Calculated properties

We ran r²SCAN on barium palladium carbide (Ba$_3$Pd$_7$C$_2$) (space group No. 166) and found that its bulk modulus is 88 GPa. When titanium rhodium arsenide (TiRhAs) (space group No. 62) is calculated with derived from the RPA on formation and cohesion (on r2SCAN's orbitals), the heat of formation per weight by the RPA is 1.189 kJ/g. When the (100) face of scandium hafnium niobium silicide (ScHf$_4$NbSi$_4$) (space group No. 83) is calculated with r²SCAN, the surface energy is 1.93 J/m². We ran r²SCAN on lithium aluminum sulfide (LiAl$_5$S$_8$) (space group No. 111) and found that its volume is 21.2 Å³ per atom. When holmium vanadium boride (HoVB$_4$) (space group No. 55) is calculated with r²SCAN, the density is 7.26 g/cm³, the energy above competing phases is -36 meV/atom and the states at Fermi level is 0.17 per eV per atom. We ran HSE on barium chromium oxide (Ba$_2$CrO$_5$) (space group No. 12) and found that its theoretical least direct gap is 2.37 eV. We ran derived from diffusion Monte Carlo on cohesion (with LDA's fixed nodes) and from the RPA on formation and cohesion (on r2SCAN's orbitals) on sodium aluminum arsenide (Na$_3$AlAs$_2$) (space group No. 72) and found that its shortfall of the RPA's cohesive energy is 0.10 eV per atom. When lithium iridium fluoride (LiIrF$_5$) (space group No. 15) is calculated with r²SCAN, the volume is 12.9 Å³ per atom. We ran r²SCAN on magnesium hexafluorostannate (space group No. 148) and found that its net moment is 0.00 μB per atom. We ran r²SCAN on Ba$_4$AsS$_2$(012) (space group No. 63) and found that its surface energy is 0.43 J/m². We ran r2SCAN+DMFT at 600 K with a fixed double counting, paramagnetic on Heusler Co2TiAl (space group Fm-3m) and found that its paramagnet's gap by DMFT is 0.0 eV, its largest instantaneous local moment along one axis by DMFT is 1.56 μB and its paramagnet's largest lasting local moment along one axis by DMFT is 0.32 μB. When monoclinic yttrium oxide (space group No. 12) is calculated with diffusion Monte Carlo on cohesion (with LDA's fixed nodes, against r2SCAN), the correction by diffusion Monte Carlo to the cohesive energy is 0.10 eV per atom.